{"formula": "monoclinic Be1 C1 N2", "sg": "P21/c, monoclinic", "xc": "r²SCAN", "Debye mean of the sound speeds [km/s]": 6.29, "highest sound speed in any direction [km/s]": 16.22, "lowest sound speed in any direction [km/s]": 3.22, "acoustic impedance of a polycrystal [MRayl]": 30.6, "least lattice thermal conductivity at 300 K by Cahill's model [W/(m K)]": 1.88}
{"formula": "orthorhombic Ni1 Pd2", "sg": "Immm, orthorhombic", "xc": "PBEsol", "remark": "metallic, and in good metals electrons carry most of the heat", "Debye mean of the sound speeds [km/s]": 2.75, "highest sound speed in any direction [km/s]": 5.53, "lowest sound speed in any direction [km/s]": 1.74, "acoustic impedance of a polycrystal [MRayl]": 58.1, "least lattice thermal conductivity at 300 K by Cahill's model [W/(m K)]": 0.89}